DFT results

C36 TaZn2 (P63/mmc)
functional: r²SCAN
interband ε2 (3 eV): 13
interband ε2 (5 eV): 8.8

ZnNb6Te8 (No. 147)
functional: r²SCAN
interband ε2 (3 eV): 14
interband ε2 (5 eV): 12